{"compound": "Ge3Bi2S6", "space_group": "R3m", "system": "at 0.5 GPa", "method": "rev-vdW-DF2", "density of states within about 0.4 eV of the Fermi level [states/eV per atom]": 0.226}
{"compound": "BaSr4La", "space_group": "Amm2", "method": "HSE06", "formation energy [eV/atom]": 0.1}
{"compound": "CH4N2Se", "space_group": "Pnma", "system": "using the CH4N2S cell parameters", "method": "mBJ", "remark": "doubtful", "hole mass (harmonic mean over directions) [m_e]": 1.293}
{"compound": "LuWN3", "space_group": "R3c", "method": "PET-OMat-S (machine-learned potential)", "lowest optical phonon at the zone centre (negative if imaginary) [cm⁻¹]": 112.0}